Calculated properties

| crystal | case | functional | remark | log10 of the net turnover frequency in s⁻¹ at 150 °C, neglecting competing reactions | log10 of the net turnover frequency in s⁻¹ at 250 °C, neglecting competing reactions | log10 of the net turnover frequency in s⁻¹ at 350 °C, neglecting competing reactions |
|---|---|---|---|---|---|---|
| amorphous SiO2 surface with an OH density of 4.1 nm⁻² | reaction O-H* + HfCp2Me2 → O-Hf(C5H5)2Me* + CH4 (HfCp2Me2 = bis(cyclopentadienyl)dimethylhafnium) at a full inhibitor layer of bis(dimethylamino)dimethylsilane (bound by SiMe2(NMe2)2 + H* → SiC4H12N* + C2H7N; 2.1 per nm²), less one molecule per cell,, 1.45 nm² surface unit cell, gas-phase pressure of 10 Pa | transition-state theory on HSE06-D3(BJ)//r2SCAN+rVV10 | not checked against measurements; one patch of a glass that a learned potential made; the reference layer relaxed to a lower form; the slab has a lower form; with estimated vibrations | -1.0 | -1.1 | -1.2 |